In4Ag4TeSe7 in P1 | r2SCAN | calculated density: 5.631 g/cm3 | mean NN distance: 2.603 Å | length of lattice vector a: 7.091 Å | cell parameter along the b axis: 7.436 Å | c-axis lattice parameter: 8.788 Å | average distance from Te to its 4 nearest neighbors: 2.732 Å
Mo2BaO6 in C2/m | r2SCAN | calculated density: 5.189 g/cm3 | mean NN distance: 1.968 Å | length of lattice vector a: 5.022 Å | cell parameter along the b axis: 9.036 Å | c-axis lattice parameter: 6.033 Å | lattice angle β of the conventional cell: 96.12 degrees
Al4RuCo5WTi in Pmmm | r2SCAN | calculated density: 8.125 g/cm3 | mean NN distance: 2.496 Å | length of lattice vector a: 2.941 Å | cell parameter along the b axis: 4.160 Å | c-axis lattice parameter: 12.29 Å | average distance from Ru to its 8 nearest neighbors: 2.585 Å
Co5SrP2 in Immm | r2SCAN | calculated density: 7.117 g/cm3 | mean NN distance: 2.283 Å | length of lattice vector a: 3.578 Å | cell parameter along the b axis: 6.381 Å | c-axis lattice parameter: 9.079 Å | mean Co NN distance: 2.200 Å
Ba4Zn2As2BiSb in Pm | HSE06 | calculated density: 5.361 g/cm3 | mean NN distance: 2.773 Å | length of lattice vector a: 7.970 Å | cell parameter along the b axis: 4.669 Å | c-axis lattice parameter: 10.09 Å | lattice angle β of the conventional cell: 106.7 degrees
AgLiNi4Zr4 in P4/m | r2SCAN | calculated density: 7.159 g/cm3 | mean NN distance: 2.659 Å | length of lattice vector a: 7.193 Å | c-axis lattice parameter: 3.203 Å | average distance from Ag to its 14 nearest neighbors: 3.029 Å | average distance from Li to its 14 nearest neighbors: 3.073 Å
PtSnTiSe6 in P312 | r²SCAN+rVV10 | calculated density: 6.348 g/cm3 | mean NN distance: 2.553 Å | length of lattice vector a: 6.402 Å | c-axis lattice parameter: 6.158 Å | average distance from Sn to its 6 nearest neighbors: 2.695 Å | average distance from Ti to its 6 nearest neighbors: 2.588 Å
GaAl3Au2Cu2Ta16 in I422 | r2SCAN | calculated density: 14.49 g/cm3 | mean NN distance: 2.612 Å | length of lattice vector a: 8.985 Å | c-axis lattice parameter: 10.13 Å | average distance from Ga to its 10 nearest neighbors: 2.663 Å | average distance from Al to its 10 nearest neighbors: 2.687 Å
In2Sb3GaTe9 in Cm | r²SCAN+D3(BJ) | calculated density: 6.295 g/cm3 | mean NN distance: 2.879 Å | length of lattice vector a: 20.67 Å | cell parameter along the b axis: 4.177 Å | c-axis lattice parameter: 13.90 Å | lattice angle β of the conventional cell: 127.1 degrees
Mn3Al3Si2Ge in Fmm2 | r2SCAN | calculated density: 5.683 g/cm3 | mean NN distance: 2.448 Å | length of lattice vector a: 4.288 Å | cell parameter along the b axis: 12.86 Å | c-axis lattice parameter: 7.938 Å | average distance from Si to its 14 nearest neighbors: 2.681 Å
PtNiCoSi3 in Pm | r2SCAN | calculated density: 8.931 g/cm3 | mean NN distance: 2.328 Å | length of lattice vector a: 5.727 Å | cell parameter along the b axis: 3.289 Å | c-axis lattice parameter: 7.858 Å | lattice angle β of the conventional cell: 94.25 degrees
Zr5HfC4N2 in C2/m | r2SCAN | calculated density: 7.767 g/cm3 | mean NN distance: 2.311 Å | length of lattice vector a: 17.12 Å | cell parameter along the b axis: 3.296 Å | c-axis lattice parameter: 5.711 Å | lattice angle β of the conventional cell: 109.5 degrees